Simulation summary

According to PBEsol ΔSCF on r2SCAN+rVV10 geometries, an N atom (in a molecule with no bond to the surface; bonded to 2 C and Si; accepting an H bond from O; one of 2 alike) of intact adsorbed SiMe2(NMe2)2 on am-SiO2 with a surface OH concentration of 4.1 per nm² (coverage 0.69 per nm²) (remark: its lab check passed, but had no case like this; one small patch, and a learned potential made the glass; the surface is metastable, as it has a lower form) has a binding energy E_b of the nitrogen 1s level with respect to the vacuum level of the surface without adsorbates (calibrated to one measured line) of 404.81 eV.